First-principles data

double perovskite Sr2YbSbO6 by GGA-PBEsol -> energy to lift an f electron into the empty bands, in the Hubbard-I limit 7.2 eV
A-type Eu2O3 by GGA-PBEsol -> energy to lift an f electron into the empty bands, in the Hubbard-I limit 7.6 eV
Sm5CuBi3 (#193) by GGA-PBEsol -> energy to lift an f electron into the empty bands, in the Hubbard-I limit 5.6 eV
Eu2BiO4Cl (#99) by GGA-PBEsol -> energy to lift an f electron into the empty bands, in the Hubbard-I limit 7.9 eV
Ba3Tm2O6 (#167) by GGA-PBEsol -> energy to lift an f electron into the empty bands, in the Hubbard-I limit 5.1 eV
KYb(CO3)2 (#148) by GGA-PBEsol -> energy to lift an f electron into the empty bands, in the Hubbard-I limit 8.1 eV
Eu2Ni3Ir (#194) by GGA-PBEsol -> energy to lift an f electron into the empty bands, in the Hubbard-I limit 6.0 eV
KSmPdO3 (#12) by GGA-PBEsol -> energy to lift an f electron into the empty bands, in the Hubbard-I limit 6.2 eV